First-principles data

| crystal | case | theory | remark | energy of segregation from the same kind of site in bulk CuAl2 to the most stable site (negative if bound) [eV] |
|---|---|---|---|---|
| Si substituting for Al at the (112)[1-10] symmetric tilt grain boundary in θ-CuAl2 | 1.21 solute atoms per nm² | RPBE | not checked against measurements; may include another fault beside the boundary; a lower structure may exist | -0.03 |